Simulation summary

crystal & case & expt. & theory & calculated min. direct gap [eV] \\
\hline
chalcopyrite cadmium tin arsenide & at the r2SCAN+rVV10 geometry & band gap = 0.26 eV (chalcopyrite, 298 K) & HISS & 0.57 \\